Simulation summary

When Al(CH$_3$)$_3$Cl* on Al-terminated Al$_3$Ta(110) is calculated with RPBE//rev-vdW-DF2 (remark: the same calculation in rev-vdW-DF2 missed its lab check), the energy of formation from Al(s), CH$_4$(g), HCl(g) and H$_2$(g) is 0.65 eV.
When the gas-phase reaction ZrCpMe3 → ZrCpMe2 + Me is calculated with a collision-limit estimate on r²SCAN-D4//PBE0-D3(BJ) (remark: not checked against measurements), the log₁₀ of the upper-bound high-pressure-limit rate coefficient in s⁻¹ at 200 °C is -13.1, the log₁₀ of the upper-bound high-pressure-limit rate coefficient in s⁻¹ at 300 °C is -7.7 and the log₁₀ of the upper-bound high-pressure-limit rate coefficient in s⁻¹ at 400 °C is -4.0.
We ran optB88-vdW//rev-vdW-DF2 on the cleavage of surface-bound acetylacetonate into adsorbed CH$_3$C(O)CHC(CH$_2$)O and one hydrogen adatom on the (10$\bar{1}$1) face of Ru (acac: acetylacetonate) (remark: not checked against measurements) and found that its reaction energy E$_{rxn}$, non-interacting separate adsorbates is -0.55 eV.
When an O atom (bonded to 1 In, 1 Ga and 1 Zn; 3.92 Å from the defect) at an O vacancy (charge 0; the missing O was bonded to 2 In, 1 Ga and 1 Zn; nearest metals In at 1.7 Å, Zn at 1.9 Å, In at 2.5 Å, Ga at 2.6 Å and Zn at 3.5 Å) in amorphous In-Ga-Zn oxide (In:Ga:Zn = 4:2:3) is calculated with HSE06 on r²SCAN geometries (remark: such values missed their lab check; a learned potential made the glass; it may ionize in a larger cell), the ¹⁷O quadrupole coupling constant (C_Q) is 4.78 MHz.
When In–N oxidation by Br$_2$(aq) in InN modeled as the In(OH)$_2$(H$_2$O)-NH$_2$ cluster (multistep oxidation in 1 M etchant with 3 extra explicit solvent waters) is calculated with ωB97M-V/SMD//B3LYP-D4 (remark: this method missed its lab check; includes the metal's uptake of water; the metal may hold too few waters), the Gibbs energy of the first intermediate relative to the separated reactants (with the bond whole and no new group other than water on the metal, 25 °C) is 1.7 kJ/mol, the Gibbs energy of the second intermediate relative to the separated reactants (with the bond whole and no new group other than water on the metal after the oxidant has split, 25 °C) is -27.8 kJ/mol, the G$_{rel}$ of the 3rd TS (In-Br bond-forming step, T = 25 °C, zero at separated reactants) is -3.8 kJ mol⁻¹, the Gibbs energy of the third intermediate relative to the separated reactants (with the bond whole and a new group other than water on the metal after the oxidant has split, 25 °C) is -40.0 kJ/mol, the G(TS4) − G(separated reactants) for In-N cleavage at 25 °C is -9.2 kJ mol⁻¹ and the relative Gibbs energy of the post-reaction complex (25 °C, separated reactants as zero) is -59.4 kJ mol⁻¹.
We ran PBEsol on Au4 cluster adsorbed on the bare TiN(111) surface with Ti termination (most stable configuration found, no reaction with the surface) (remark: the same calculation in r2SCAN+rVV10 missed its lab check; the program warned about an electronic state; the slab's magnetism may be an artefact) and found that its E$_b$ = [n E$_{adatom}$/slab − E$_{cluster}$/slab − (n − 1) E$_{slab}$]/n is 0.08 eV and its E_(N−1) + E$_1$ − E$_N$ (adsorbed clusters and isolated adatom) is 0.11 eV.
We ran RPBE//r²SCAN+rVV10 on the reaction H2(g) + CH3* → H* + CH4(g) (exchange with a surface group; the molecule's H atom bonds to the surface group's C atom, and the rest of the molecule stays on the surface) at a surface In atom on otherwise H-covered InN(0001) (H on three top atoms in four, a neighbouring In bears H, 1.30 nm² cell) (remark: not checked against measurements) and found that its ΔE$_{ads}$ before reaction (negative if bound) is 0.03 eV, its ΔE$_{rxn}$ from the separated reactants to the separated products is -0.42 eV, its energy change from separated reactants to products still adsorbed on the surface is -0.30 eV and its desorption energy of the volatile product is -0.12 eV.
We ran PBEsol Born charges on the cell's unreacted O-H bonds (3, held in place) around the step O-H* + SiMe3(NMe2) → O-SiMe3* + HNMe2 on Si(100)-(2×1), with one OH and one H on each dimer, and every OH on the same side of the row (1.2 nm² cell) (remark: not checked against measurements; rough, from few k-points) and found that its total IR absorption intensity of these bonds' stretches in the step's initial state (E-field along the surface normal) is 52 km/mol.